First-principles data

Gd replacing Sb (GdSb) in orthorhombic diantimony triselenide (Pnma) (on the 4c site with 6 Se neighbours at a mean 2.95 Å) was studied in r2SCAN+rVV10, where its nearest-neighbour Gd–Se distance, charge state +2 equals 2.88 angstrom, its distance of the Gd atom from the lattice site, charge +2 equals 0.71 angstrom, its nearest-neighbour Gd–Se distance, charge state 0 equals 2.90 angstrom, its distance of the Gd atom from the lattice site, charge 0 equals 0.43 angstrom, its nearest-neighbour Gd–Se distance, charge state -2 equals 2.87 angstrom and its distance of the Gd atom from the lattice site, charge -2 equals 0.47 angstrom.